First-principles data

| Crystal | Space group | System | Method | Mean density of states in a window of roughly ±0.2 eV centred on E_F [states/eV per atom] | Strain energy E_s [meV/atom] | ⟨σ_∥⟩ (tension positive) [GPa] |
|---|---|---|---|---|---|---|
| HfTe | P4/nmm | +3.6% equibiaxial strain in (001), other strain components zero | r2SCAN+D3(BJ) | 0.587 | 45.29 | 7.543 |